Simulation summary

When the Hf-Pt-Ag compound Hf4Pt3Ag (space group Pm, no. 6) is calculated with HSE06, the mean atomic volume is 19.0 Å^3/atom.

We ran HSE03 on strontium lead oxide (Sr3PbO4) (space group Pm-3m, no. 221) and found that its mean atomic volume is 17.3 Å^3/atom.